DFT results

chalcopyrite AgAlS2 [I-42d] (-1.2% biaxial strain in the (110) plane) was studied in r2SCAN (remark: without LO-TO splitting), where its highest-frequency Γ mode without LO–TO splitting equals 453 cm⁻¹.
Within PBEsol, MgAgGaTe$_3$ [No. 8] (remark: without LO-TO splitting) is found to have a highest-frequency Γ mode without LO–TO splitting of 259 cm⁻¹.
Within HSE06, L12 Pt3Ag [Pm-3m] (+1.6% uniaxial strain along [001], other dimensions held) (remark: without LO-TO splitting) is found to have a highest-frequency Γ mode without LO–TO splitting of 196 cm⁻¹.
When unstrained TiO2 (rutile, P42/mnm) is measured, the highest zone-centre phonon is 826 cm⁻¹ (B2g, highest Raman-active mode). Within r²SCAN+D3(BJ)-ATM, brookite TiO2 [Pbca] (-0.8% uniaxial strain along [001]) (remark: without LO-TO splitting) is found to have a highest-frequency Γ mode without LO–TO splitting of 872 cm⁻¹.
Within PBEsol, Zr$_2$AgAl [No. 123] (+0.5% [110] uniaxial strain) (remark: without LO-TO splitting) is found to have a highest-frequency Γ mode without LO–TO splitting of 301 cm⁻¹.
Within HSE06, BaRh2O6 [P-31m] (on the lattice of CaRh2O6) (remark: without LO-TO splitting) is found to have a highest-frequency Γ mode without LO–TO splitting of 750 cm⁻¹.
Within N12, arsenopyrite-type FeAsTe (-3% [010] uniaxial strain) (remark: without LO-TO splitting) is found to have a highest-frequency Γ mode without LO–TO splitting of 359 cm⁻¹.
MgZn$_2$SSe$_2$ [No. 156] was studied in PET-OMat-S (machine-learned potential) (remark: without LO-TO splitting), where its highest-frequency Γ mode without LO–TO splitting equals 286 cm⁻¹.
Ca$_2$LaNbO$_6$ [No. 12] was studied in r2SCAN (remark: without LO-TO splitting), where its highest-frequency Γ mode without LO–TO splitting equals 754 cm⁻¹.
Within r2SCAN, PbCd$_2$ZnSe$_4$ [No. 6] ((001) in-plane biaxial strain of -1.2%) (remark: without LO-TO splitting) is found to have a highest-frequency Γ mode without LO–TO splitting of 212 cm⁻¹.
Zr3S3SeTe2 [Cm] (+3% biaxial strain in the (001) plane) was studied in r²SCAN+D3(BJ) (remark: without LO-TO splitting), where its highest-frequency Γ mode without LO–TO splitting equals 319 cm⁻¹.
Within HSE06, SrPdAuSi2 [I-4m2] (+2.4% uniaxial strain along [110], other dimensions held) (remark: without LO-TO splitting) is found to have a highest-frequency Γ mode without LO–TO splitting of 323 cm⁻¹.